When one HF molecule in amorphous SiOCN with 11 at.% H (Si₄₀O₄₀N₁₈C₁₀H₁₄ model) (diffusion bottleneck in a single cell, its center 2.16 Å from the closest atom of the guest-free glass, closest contact d(H–N) = 2.16 Å) is calculated with transition-state theory on r2SCAN+rVV10 (remark: not checked against measurements; the glass is a bond-switching model; for the intact gas, which may also react with the glass; the gas only turns or shifts at the saddle; uncertain by an order of magnitude or more; a real film may be far more permeable), the decimal logarithm of the permeability P (mol m⁻¹ s⁻¹ Pa⁻¹) of that simulation cell in the dilute-gas limit at 200 °C is -14.2 and the decimal logarithm of the permeability P (mol m⁻¹ s⁻¹ Pa⁻¹) of that simulation cell in the dilute-gas limit at 400 °C is -14.1.
When one Ar atom in amorphous AlN (at one cell's bottleneck, in a ring of 6 Al and 6 N atoms, centred 1.91 Å from the nearest atom of the undisturbed glass, closest contact Ar to Al 2.25 Å) is calculated with transition-state theory on r2SCAN+rVV10 (remark: not checked against measurements; a learned potential made the glass; bonds of the glass change; a lower path may be missing; uncertain by an order of magnitude or more; a real film may be far more permeable), the decimal logarithm of the permeability P (mol m⁻¹ s⁻¹ Pa⁻¹) of that simulation cell in the dilute-gas limit at 25 °C is -135.5, the decimal logarithm of the permeability P (mol m⁻¹ s⁻¹ Pa⁻¹) of that simulation cell in the dilute-gas limit at 200 °C is -90.8 and the decimal logarithm of the permeability P (mol m⁻¹ s⁻¹ Pa⁻¹) of that simulation cell in the dilute-gas limit at 400 °C is -68.1.
We ran transition-state theory on PBE0-D3(BJ) on r2SCAN+rVV10 geometries on one HCl molecule in amorphous Si₃₆F₈O₆₈ representing fluorosilicate glass (SiOF) with 7 at.% F (remark: not checked against measurements; the glass is a bond-switching model; uncertain by an order of magnitude or more; a real film may be far more permeable) and found that its log10 permeability in mol/(m s Pa) at 200 °C (dilute-gas limit, median of 5 cells) is -22.9, its log10 permeability in mol/(m s Pa) at 400 °C (dilute-gas limit, median of 5 cells) is -20.5 and its log10 permeability in mol/(m s Pa) at 900 °C (dilute-gas limit, median of 5 cells) is -18.0.
We ran transition-state theory on PBE0-D3(BJ) on r2SCAN+rVV10 geometries on one He atom in Si₄O₅N₂ in non-crystalline form (remark: not checked against measurements; a learned potential made the glass; uncertain by an order of magnitude or more; a real film may be far more permeable) and found that its log10 permeability in mol/(m s Pa) at 25 °C (dilute-gas limit, median of 5 cells) is -19.7, its log10 permeability in mol/(m s Pa) at 200 °C (dilute-gas limit, median of 5 cells) is -17.2, its log10 permeability in mol/(m s Pa) at 400 °C (dilute-gas limit, median of 5 cells) is -15.9 and its log10 permeability in mol/(m s Pa) at 900 °C (dilute-gas limit, median of 5 cells) is -14.5.